Simulation summary

formula  case  functional  remark  result
amorphous In-Ga oxide (In:Ga = 3:1)  In atom (bonded to 6 O; 2.47 Å from the defect) at interstitial H (charge -1; as a hydroxyl; nearest metals Ga at 2.5 Å, Ga at 2.5 Å, In at 2.5 Å, In at 2.6 Å and In at 2.7 Å)  r2SCAN  not checked against measurements; a learned potential made the glass; metals trap two of the electrons, and in HSE06 such forms are almost never as stable as charge +1; without the cell's charged background, about 0.2 eV higher per unit of positive charge; with the core hole its sign may differ  initial-state contribution to the In 1s binding energy shift from the average over In atoms in the defect-free film 0.03 eV; change in the atom's initial-state In 1s binding energy on introducing the defect 0.05 eV
H-saturated Si(100)-2×1 (two H per dimer, one on each Si)  band of the Si-H stretch of SiH bonded to three Si (one mode per cell) at the reacting site after the step Si-H* + MoO2Cl2 → Si-MoO2Cl* + HCl, cell area 1.2 nm²  r2SCAN+rVV10  the product may have lower forms  d_avg of the bonds involved in the stretching mode 1.488 Å; Cartesian spring constant between the bonded atoms along the internuclear axis 16.5 eV/Å²